| Formula | Space group | System | Theory | Remark | Result | experiment |
|---|---|---|---|---|---|---|
| BiVTe4 | P2/m | - | r²SCAN+rVV10 | - | density of electronic states g(E) within roughly 0.2 eV on either side of the Fermi level 0.552 states/eV per atom; spin polarization near the Fermi level 18.62 %; largest atomic spin magnetic moment 1.614 Bohr magnetons | - |
| CoPdSi2 | P21/m | - | DFT-PBE | - | E_form -0.54 eV atom⁻¹ | - |
| TaNbSe5 | Amm2 | - | DFT-PBE | - | E_form -0.39 eV atom⁻¹ | - |
| Ca4ZnO5 | I4/m | - | revPBE | - | volume per atom 13.7 Å^3/atom | - |
| α-cesium lead triiodide | Pm-3m | - | LAK | - | calculated E_gap 2.00 eV | - |
| CrFeCuIn | P4mm | pressure: 8 GPa | DFT-PBEsol | not the ground state | calculated E_gap 0.00 eV | - |
| BiSbSe3 | Cc | +2% isotropic strain within the (100) plane | HSE06@PBE | - | calculated minimum direct band gap 1.563 eV | - |
| CsNaSe | F-43m | - | MACE-MPA-0 (machine-learned potential) | doubtful: the cell is unstable against strain in DFT | C11 21.11 GPa; C12 3.84 GPa; C44 -13.34 GPa | - |
| Cd4HgSe5 | P3m1 | +2.4% biaxial strain in the (0001) plane | Stillinger-Weber (force field) | - | total energy per atom referenced to zero strain 10.37 meV per atom; mean in-plane normal stress in the tension-positive convention 2.423 GPa | - |
| MnZn | Pm-3m | - | DFT-PBE | not the ground state | density of electronic states g(E) within roughly 0.2 eV on either side of the Fermi level 0.532 states/eV per atom; Fermi-surface average of v_F 2.779 10⁵ m/s; largest atomic spin magnetic moment 2.822 Bohr magnetons | Mn0.50Zn0.50 (alloy, β1, CsCl type, Pm-3m): ordered moment = 3.4 μB (for Mn, canted, total Mn moment, neutron diffraction) |
| Rb2PdAgF6 | I4/mmm | -3% axial strain in the [001] direction | PET-MAD-S 1.6 (machine-learned potential) | - | volume per atom 16.0 Å^3/atom | - |
| PdAu4 | C2/m | -1.5% isotropic strain within the (010) plane | EAM (force field) | - | total energy per atom referenced to zero strain 4.203 meV per atom; mean in-plane normal stress in the tension-positive convention -2.686 GPa | - |
| Mg2Ge2N3Cl3 | R3 | - | hybrid DFT (HSE06) | - | calculated E_gap 3.10 eV | - |
| In3AlAs4 | Pm | - | DFT-PBE | - | density 4.977 g cm⁻³; nearest-neighbor distance averaged over all atoms 2.581 Å | - |
| TiPdAgGa | F-43m | - | DFT-PBEsol | - | volume per atom 15.2 Å^3/atom | - |
| SnNCl | P3m1 | -3% axial strain in the [1-100] direction | HSE06@PBE | - | calculated E_gap 1.99 eV | - |